Formula	Functional	Remark	ΔE of reaction with adsorbates at infinite separation [eV]
elementary step cyclo[CH(SiH₃)CHCHCHCH]* → cyclo[CH(SiH₂)CHCHCHCH]* + H* on ScSi(010) (Sc/Si termination, lattice parameters c < a < b)	rev-vdW-DF2	not checked against measurements; the program warned about an electronic state	-0.13